{"formula": "Ta₂RhGa₃ intermetallic", "sg": "P6₃/mmc, hexagonal", "xc": "DFT-r2SCAN", "electrons per atom (filled shells, Ta 5d)": 4.0, "band centre from the Fermi level (filled shells, Ta 5d) [eV]": -2.05, "electrons per atom (filled shells, Rh 4d)": 8.3, "band centre from the Fermi level (filled shells, Rh 4d) [eV]": -3.10, "electrons per atom (filled shells, Ga 4s)": 0.9, "band centre from the Fermi level (filled shells, Ga 4s) [eV]": -7.84}
{"formula": "copper gold germanide Cu₂AuGe₄", "sg": "C2/m, monoclinic", "xc": "DFT-r2SCAN", "electrons per atom (filled shells, Cu 3d)": 9.7, "band centre from the Fermi level (filled shells, Cu 3d) [eV]": -3.97, "electrons per atom (filled shells, Au 5d)": 9.5, "band centre from the Fermi level (filled shells, Au 5d) [eV]": -5.32, "electrons per atom (filled shells, Ge 4s)": 1.6, "band centre from the Fermi level (filled shells, Ge 4s) [eV]": -8.38}